Simulation summary

HSE06 ΔSCF on r2SCAN geometries run on amorphous In-Ga-Zn-O (In:Ga:Zn = 1:4:1), O atom (neighbours Ga at 1.82 Å (which has 4 O), Ga at 1.98 Å (5 O), In at 2.22 Å (5 O)), defect-free, quenched sample 7 (remark: not checked against measurements; a learned potential made the glass) finished: core-level O 1s binding-energy shift (relative to its element's mean in the defect-free film) = -0.28 eV
r2SCAN ΔSCF on r2SCAN+rVV10 geometries run on bare cubic TaN(100), distorted, Cl atom (bonded to B) of intact adsorbed BCl3, coverage 0.65 per nm² (remark: not checked against measurements; the thin slab distorts; the surface is metastable, as it has a lower form; the slab is probably too thin, so it may be 0.4 eV off; a bond of the surface opens) finished: core-level Cl 2p3/2 binding-energy shift (relative to Cl bonded to B in gaseous BCl3, after adding the adsorbate-free surface's work function) = -3.22 eV, initial-state part of the Cl 2p3/2 shift (relative to Cl bonded to B in gaseous BCl3, after adding the adsorbate-free surface's work function) = -1.12 eV, final-state (screening) part of the Cl 2p3/2 shift (relative to Cl bonded to B in gaseous BCl3, after adding the adsorbate-free surface's work function) = -2.10 eV
rev-vdW-DF2 run on the reaction SiH4* → SiH3* + H* on Ni-terminated δ-Ni2Si(100) (axes b < a < c) precovered with 13.4 Si per nm², 1.05 nm² cell (remark: this method missed its lab check on clean surfaces' barriers; the surface itself rearranges; it binds differently on the clean surface) finished: energy of the transition state less that on the clean surface, both relative to the gas = 1.90 eV
LAK on r2SCAN geometries run on non-crystalline In-Ga oxide of metal composition In:Ga = 1:2, O atom (bonded to 4 Ga; 2.68 Å from the defect) at interstitial H (charge -1; as H on metal; nearest metals Ga at 1.6 Å, Ga at 1.8 Å, Ga at 2.9 Å, Ga at 3.1 Å and In at 3.2 Å) (remark: such values missed their lab check; a learned potential made the glass; usually not the lowest form at this charge; includes a lasting rearrangement of the glass) finished: quadrupole coupling C_Q of ¹⁷O = -2.39 MHz
HSE06 hybrid DFT run on GaN (gallium nitride), manganese substituting for gallium, charge +1, spin 3/2, about Cs symmetry, nucleus: Ga with 4 N at 1.93 to 2.00 Å, 3.16 Å from the atom with the most spin, mean of 2 alike (remark: the isotropic part lacks core polarization) finished: principal ⁶⁹Ga hyperfine value (smallest in size) = 12.8 MHz, principal ⁶⁹Ga hyperfine value (middle in size) = 13.2 MHz, principal ⁶⁹Ga hyperfine value (largest in size) = 15.2 MHz
PBEsol ΔSCF on r2SCAN geometries run on GaP (gallium phosphide), cadmium substituting for gallium adjacent to nitrogen substituting for phosphorus, charge -1, atom: Cd with 1 N at 2.31 Å and 3 P at 2.53 Å, part of the defect (remark: such values missed their lab check, which had only other elements; one k-point can split like atoms by about 0.3 eV) finished: core-level Cd 3d binding-energy shift (relative to Cd on Ga's site at charge -1) = 0.13 eV
r2SCAN + one-dimensional multiphonon theory with HSE06 coupling run on 4H-silicon carbide, sulfur substituting for carbon adjacent to a silicon-site vacancy, on the hexagonal site of C and the quasi-cubic site of Si, net spin 1 μB at charge -1 and 0 μB at charge -2 (remark: the carrier changes its orbital on the way; such values missed their lab check badly, and real capture can be far faster) finished: direct multiphonon capture cross-section at 300 K (electron capture at charge -1) = 1.3e-18 cm²
r2SCAN ΔSCF on r2SCAN+rVV10 geometries run on AlN(0001), with three F for every four top Al atoms, O atom (bonded to Mo, and to Al of the surface; one of 2 alike) of intact adsorbed MoO2Cl2, coverage 1.00 per nm² (remark: not checked against measurements; the slab has an unscreened polarization field; a bond of the surface opens) finished: core-level O 1s binding-energy shift (relative to O bonded to Mo in gaseous MoO2Cl2) = 0.25 eV, initial-state part of the O 1s shift (relative to O bonded to Mo in gaseous MoO2Cl2) = 1.57 eV, final-state (screening) part of the O 1s shift (relative to O bonded to Mo in gaseous MoO2Cl2) = -1.32 eV